Simulation summary

Crystal; Space group; Theory; Result
TbRuSi; Pnma, No. 62; r²SCAN; "intraband plasma frequency 2.86 eV; Fermi velocity v_F (rms) 2.69 ×10⁵ m/s; ρ·λ 18.0 ×10⁻¹⁶ Ω m²; ħω_p,min 2.01 eV; plasma frequency along the direction where it is highest 3.41 eV; figure of merit ρλ along the optimal transport axis 13.8 ×10⁻¹⁶ Ω m²"
CsLiCu2Cl4; I222, No. 23; r2SCAN+rVV10; "conduction-band effective mass along a 0.52 m_0; electron effective mass along b 0.59 m_0; electron effective mass along c 0.87 m_0"